Calculations on the (10-10) surface of 2H-SiC (P63mc) (8.0 Å film, hydrogen-capped) with HSE06@PBE yield a computed E_gap of 4.0 eV. When bulk SiC (2H, P63mc) is measured, the band gap is 3.2 eV.
Calculations on a Sb atom occupying a Ti lattice site in Mo1 S2 Se2 Ti1 (P-6m2) (1 in 4) with PET-OMat-S (machine-learned potential) (remark: doubtful: it includes the strain energy of another functional's geometry) yield a substitution energy of 4.2 eV.
Calculations on a 2D slab of tungsten molybdenum sulfide (WMo2S6) (Cm) (1 layer) with PBE+D3(BJ) yield a formation energy per atom of -0.9 eV atom⁻¹.
With PET-MAD-S 1.6 (machine-learned potential), we obtain for 2H-SiGe a single-crystal elastic constant C44 of 40.19 GPa, a ν_VRH of 0.246, an aggregate compressional wave velocity VP of 6.104 km s⁻¹, a vt (polycrystal) of 3.542 km s⁻¹ and a θD^el of 421.4 K.
With DFT (PBEsol), we obtain for rubidium molybdenum telluride (RbMo3Te3) (P63/m) a unit cell dimension a of 9.826 Å and a lattice parameter c of 4.570 Å. In experiments on it, a = 9.76, c = 4.6 Å.
With PET-OMAD-S (machine-learned potential), we obtain for hafnium niobium titanium carbide (Hf2NbTi2C5) (R3m) an incompressibility of 250 GPa.
Calculations on the (100) face of tantalum vanadium nitride (TaVN2) (Imm2) (7.2 Å film) with MACE-MPA-0 (machine-learned potential) yield a γ_surf of 2.0 J/m^2.
Calculations on the (11-20) surface of AlBSb2 (R3m) (8.0 Å film) with WC yield a computed lowest direct bandgap of 0.692 eV.
Calculations on a neutral missing O atom (site 4 of 4) in barium hafnium niobium oxide (Ba3HfNb2O9) (P4/mmm) (30-atom cell) with r2SCAN meta-GGA yield a D(E) averaged from about 0.4 eV below to about 0.4 eV above EF of 0.322 states/eV per atom.
With DFT (PBEsol), we obtain for the (11-20) face of gallium aluminum arsenide (GaAlAs2) (P3m1) (10.1 Å film) an ionization energy of 5.2 eV.
Calculations on indium gallium aluminum nitride (InGaAlN3) (Cm) with DFT (PBE) yield an electron band mass of 0.15 mₑ.
Calculations on an I atom occupying a S lattice site (site 2 of 3) in S3 Se2 Zn5 (Cm) (1 in 9) with DFT-LDA yield a computed maximum bandgap in the neighbourhood of the Fermi energy of 1.385 eV and a computed electronic gap between occupied and empty levels of 0.000 eV.
With HSE06@PBE, we obtain for the (111) face of magnesium phosphide (Pn-3m) (10.4 Å film) a computed E_gap of 2.1 eV. Experiment gives bulk Mg3P2 (Ia-3) a band gap of 1.6 eV (approximate value).
With rVV10, we obtain for a 2D slab of orthorhombic germanium selenide (3 layers) an average nearest-neighbor distance of 2.602 Å, an out-of-plane distance between the outermost atoms of 13.91 Å and an average interlayer distance d of 5.634 Å.
Calculations on an Al atom occupying a Si lattice site in C2 Si1 Ta1 (R3m) (1 in 7) with WC yield a D(E) averaged from about 0.4 eV below to about 0.4 eV above EF of 0.330 states/eV per atom.
With DFT (PBEsol), we obtain for cadmium aluminum indium oxide (CdAlInO4) (Imma) (remark: doubtful: it includes the strain energy of another functional's geometry) a formation energy per atom of -2.0 eV atom⁻¹.
Calculations on the (111) surface of Cr (Im-3m) (4.1 Å film) with r2SCAN+rVV10 yield a D(E) averaged from about 0.2 eV below to about 0.2 eV above EF of 0.735 states/eV per atom.
Calculations on Ti2GaAl (Pmmm) with DFT (PBE) yield a formation energy per atom of -0.4 eV atom⁻¹.
With r2SCAN meta-GGA, we obtain for a 2D slab of indium gallium sulfide (InGaS2) (P63mc) (2 layers) (remark: doubtful) an electron affinity χ of 4.1 eV.
Calculations on neutral Ga on the Se site (site 2 of 2) in gamma-gallium selenide (28-atom cell, Ga-rich) with PBE+D3 (remark: doubtful: it includes the strain energy of another functional's geometry) yield an E_form of 1.8 eV.
With DFT (PBEsol), we obtain for As1 Fe3 Ni1 P1 (Pmn21) an atomic volume of 11 Å³/atom.
Calculations on pyrite titanium dioxide with DFT (PBE) yield a density of 4.520 g/cc, an average nearest-neighbor distance of 2.000 Å, a unit cell dimension a of 4.896 Å and an average bond length from Ti to its 6 closest atoms of 2.000 Å. Experimentally, TiO2 (rutile, P42/mnm) has a density of 4.25 g/cm³ (synthetic).
With DFT-LDA, we obtain for Fe substituting for Ni in beta1-NiZn (P4/mmm) (12.5% Fe) a D(E) averaged from about 0.4 eV below to about 0.4 eV above EF of 0.525 states/eV per atom, a spin polarization around the Fermi energy of -32.32 %, a total spin magnetic moment of the cell of 1.948 Bohr magnetons and a maximum spin magnetic moment on a single atom of 2.048 Bohr magnetons.
With PET-MAD-S 1.6+D3(BJ) (machine-learned potential), we obtain for beryllium mercury zinc telluride (BeHg2Zn2Te5) (R3m) a lowest optical phonon frequency at Γ (imaginary shown as negative) of 18.23 cm-1.